zincblende MgSe
functional: r2SCAN with the gap of HSE06, with independent particles
max. principal optical refractive index extrapolated to zero photon energy: 2.08
E_0 (Wemple-DiDomenico model): 6.9 eV

Ca₃Nb₂O₈ [R-3m, #166]
functional: r2SCAN with the gap of HSE06, with independent particles
max. principal optical refractive index extrapolated to zero photon energy: 1.94
E_0 (Wemple-DiDomenico model): 9.7 eV

ZnB₂C₈N₈ [P-3m1, #164]
functional: r2SCAN+rVV10 with the gap of HSE06, with independent particles
max. principal optical refractive index extrapolated to zero photon energy: 1.63
E_0 (Wemple-DiDomenico model): 11.2 eV

BaZrTeO₆ [P-31c, #163]
functional: r2SCAN with the gap of HSE06, with independent particles
max. principal optical refractive index extrapolated to zero photon energy: 1.84
E_0 (Wemple-DiDomenico model): 10.2 eV

GaSbS₃ [Cmc2₁, #36]
functional: r2SCAN with the gap of HSE06, with independent particles
max. principal optical refractive index extrapolated to zero photon energy: 3.28
E_0 (Wemple-DiDomenico model): 4.1 eV

příbramite (CuSbSe₂) [Pnma, #62]
functional: r2SCAN with the gap of HSE06, with independent particles
max. principal optical refractive index extrapolated to zero photon energy: 3.88
E_0 (Wemple-DiDomenico model): 3.0 eV

Ca₂Ti₃O₈ [C2/m, #12]
functional: r2SCAN with the gap of HSE06, with independent particles
max. principal optical refractive index extrapolated to zero photon energy: 2.10
E_0 (Wemple-DiDomenico model): 8.0 eV

Pb₃TiO₅ [Pmmn, #59]
functional: r2SCAN with the gap of HSE06, with independent particles
max. principal optical refractive index extrapolated to zero photon energy: 2.36
E_0 (Wemple-DiDomenico model): 6.4 eV

β-NaFeO2-type LiInS₂
functional: r2SCAN+rVV10 with the gap of HSE06, with independent particles
max. principal optical refractive index extrapolated to zero photon energy: 2.18
E_0 (Wemple-DiDomenico model): 6.7 eV

SrGeTeO₆ [P312, #149]
functional: r2SCAN with the gap of HSE06, with independent particles
max. principal optical refractive index extrapolated to zero photon energy: 1.79
E_0 (Wemple-DiDomenico model): 11.3 eV

ZrSi2O6 [C2/c]
functional: r2SCAN with the gap of HSE06, with independent particles
max. principal optical refractive index extrapolated to zero photon energy: 1.72
E_0 (Wemple-DiDomenico model): 11.6 eV

Pb₈Ti₈O₂₃ [Pmm2, #25]
functional: r2SCAN with the gap of HSE06, with independent particles
max. principal optical refractive index extrapolated to zero photon energy: 2.55
E_0 (Wemple-DiDomenico model): 4.4 eV

Ruddlesden-Popper Sr2TiO4 [I4/mmm]
functional: r2SCAN with the gap of HSE06, with independent particles
max. principal optical refractive index extrapolated to zero photon energy: 2.07
E_0 (Wemple-DiDomenico model): 8.2 eV

Sc₂W₃O₁₂ [Pbcn, #60]
functional: r2SCAN with the gap of HSE06, with independent particles
max. principal optical refractive index extrapolated to zero photon energy: 1.78
E_0 (Wemple-DiDomenico model): 9.3 eV

In₂Te₅(I) [Cc, #9]
functional: r2SCAN+rVV10 with the gap of HSE06, with independent particles
max. principal optical refractive index extrapolated to zero photon energy: 3.78
E_0 (Wemple-DiDomenico model): 2.9 eV

InSbS₃ [Cmc2₁, #36]
functional: r2SCAN with the gap of HSE06, with independent particles
max. principal optical refractive index extrapolated to zero photon energy: 3.29
E_0 (Wemple-DiDomenico model): 3.9 eV

Zn₄TeSe₂S [I-42m, #121]
functional: r2SCAN+rVV10 with the gap of HSE06, with independent particles
max. principal optical refractive index extrapolated to zero photon energy: 2.51
E_0 (Wemple-DiDomenico model): 5.8 eV

NaGaW₂O₈ [P2/c, #13]
functional: r2SCAN with the gap of HSE06, with independent particles
max. principal optical refractive index extrapolated to zero photon energy: 2.10
E_0 (Wemple-DiDomenico model): 8.4 eV

geikielite (MgTiO₃), gap: own
functional: r2SCAN, with independent particles
max. principal optical refractive index extrapolated to zero photon energy: 2.24
E_0 (Wemple-DiDomenico model): 6.8 eV

PbInIO6 [P312], gap: HSE06
functional: r2SCAN with the gap of HSE06, with independent particles
max. principal optical refractive index extrapolated to zero photon energy: 2.02
E_0 (Wemple-DiDomenico model): 7.7 eV

Sr5Mo2N7 [P-1]
functional: r2SCAN with the gap of HSE06, with independent particles
max. principal optical refractive index extrapolated to zero photon energy: 2.45
E_0 (Wemple-DiDomenico model): 5.5 eV

ilmenite-type CaSnO₃
functional: r2SCAN with the gap of HSE06, with independent particles
max. principal optical refractive index extrapolated to zero photon energy: 1.85
E_0 (Wemple-DiDomenico model): 10.6 eV

Ba₃MgTaNbO₉ [P3m1, #156]
functional: r2SCAN with the gap of HSE06, with independent particles
max. principal optical refractive index extrapolated to zero photon energy: 2.07
E_0 (Wemple-DiDomenico model): 9.0 eV

Sn₄TeS₃ [Pm, #6]
functional: r2SCAN with the gap of HSE06, with independent particles
max. principal optical refractive index extrapolated to zero photon energy: 3.70
E_0 (Wemple-DiDomenico model): 3.0 eV